crystal; case; method; remark; min E_seg vs. substitutional solute in bulk CuAl2 (E_seg < 0: segregation favored) [eV]
Cu substituting on the Al site at the (211) twin interface in the θ phase CuAl2; interface area per antisite atom A = 0.74 nm²; r2SCAN meta-GGA; not checked against measurements; -0.49